First-principles data

monoclinic HfO$_2$ (P2$_1$/c, monoclinic), $\mathrm{Nb_{Hf}}$–$\mathrm{Ca_{Hf}}$, charge -2, spin 1/2, about C1 symmetry, nucleus: Hf with 7 O at 2.05 to 2.24 Å, 3.41 Å from the atom with the most spin
functional: HSE06
remark: hardly checked against measurements for such a metal; the isotropic part lacks core polarization
¹⁷⁷Hf principal hyperfine coupling constant (smallest in magnitude): 14.4 MHz
¹⁷⁷Hf principal hyperfine coupling constant (middle by magnitude): 14.9 MHz
¹⁷⁷Hf principal hyperfine coupling constant (largest in magnitude): 15.6 MHz